Simulation summary

formula & symmetry & system & method & result \\
\hline
Cu2AlGaSSe3 & P1, #1 & - & rSCAN & calculated lowest direct bandgap 1.148 eV \\
Ru2PdNi3GeSi2 & Ama2, #40 & at p = 6 GPa & DFT (PBEsol) & density of electronic states g(E) within roughly 0.4 eV on either side of the Fermi level 0.585 states/eV per atom \\
Zn2GaAl3O8 & Cm, #8 & in the unit cell of Zn2InAl3O8 & r2SCAN meta-GGA & average electron effective mass 0.31 m_e \\
Mg2Ag3PdAl4 & P1, #1 & +2.4% [100] uniaxial strain & rMS-RPBEl & density of electronic states g(E) within roughly 0.2 eV on either side of the Fermi level 0.286 states/eV per atom \\